Calculated properties

Formula, Case, Theory, Remark, Arrhenius activation energy of molecular desorption (250 °C) [eV], Log10 of the rate constant of molecular desorption in s⁻¹ (150 °C), Log10 of the rate constant of molecular desorption in s⁻¹ (250 °C), Log10 of the rate constant of molecular desorption in s⁻¹ (350 °C)
amorphous SiO2 surface with an OH density of 4.1 nm⁻², "bis(cyclopentadienyl)ruthenium adsorbed on a full inhibitor layer of trimethoxy(propyl)silane (bound by Si(nPr)(OMe)3 + H* → SiC5H13O2* + CH4O; 2.8 per nm²), cell footprint 1.45 nm²", transition-state theory on ωB97M-V//r2SCAN+rVV10, not checked against measurements; one patch of a glass that a learned potential made; the slab has a lower form; with estimated vibrations, 0.46, 10.8, 11.9, 12.6